First-principles data

Q: What does B3LYP give for B3 ZnO?
A: The calculated minimum direct band gap is 2.676 eV.
As measured, it has a band gap of 3.27 eV (zinc blende).

Q: What does PBE0@PBE give for rutile HfO₂?
A: The calculated minimum direct band gap is 6.671 eV.
In experiments on HfO2 (phase not stated), the smallest direct gap is 5.9 eV.

Task: estimate the DFT (PBE) result for thortveitite (Sc₂Si₂O₇) [C2/m] (-2% (001) biaxial strain).
Answer: calculated minimum direct band gap 4.567 eV

Task: estimate the GLLB-SC result for tetragonal CaTiO₃ (uniaxial strain ε = -1% along [110]).
Answer: calculated minimum direct band gap 4.460 eV
In experiments on unstrained CaTiO3 (orthorhombic perovskite, Pnma), the smallest direct gap is 3.5 eV (Gamma-Gamma, approximate).